Crystal & Space group & Case & Theory & Remark & Fermi contact coupling constant of ¹¹¹Cd [MHz] & ¹¹¹Cd dipolar hyperfine constant A$_{dip}$ (A∥ = A$_{iso}$ + 2A_dip) [MHz] \\
\hline
wurtzite GaN & P63mc & Cd on Ga's site next to Fe on Ga's site, charge 0, spin 2, about C1 symmetry, nucleus: Cd with 4 N at 2.16 to 2.24 Å, part of the defect, 3.2 Å from the atom with the most spin & r2SCAN on HSE06 geometries & the isotropic part lacks core polarization & -29.6 & 1.44 \\